Computed values

Q: What does PBEsol give for monoclinic Ag2In2SeTe3 (C2, #5)?
A: The shear modulus (Hill average) is 14.30 GPa, the Young's modulus (Hill average) is 38.91 GPa, the Poisson's ratio (Hill average) is 0.360, the longitudinal speed of sound in a polycrystal is 3.310 km/s, the transverse speed of sound in a polycrystal is 1.547 km/s and the elastic Debye temperature is 164.2 K.